Si(100)-(2×1):H with H–Si–Si–H dimers, Si atom (in C3H7Cl2Si; bonded to C and 2 Cl, and to Si of the surface) of the adsorbed product of the step Si-H* + Si(nPr)Cl3 → Si-Si(nPr)Cl2* + HCl, θ = 0.85 nm⁻²; r2SCAN ΔSCF on r2SCAN+rVV10 geometries (remark: its lab check passed, but had no case like this; the product may have lower forms); Si 2p3/2 core-electron binding energy (CEBE) from the adsorbate-free substrate's vacuum level on a scale anchored to one measured line 106.17 eV; Si 2p3/2 relative binding energy (substrate line set to zero) 2.33 eV; initial-state part of BE(Si 2p3/2) − BE(substrate Si 2p3/2) 1.35 eV; core-hole screening contribution to the Si 2p3/2 BE shift relative to the substrate signal 0.98 eV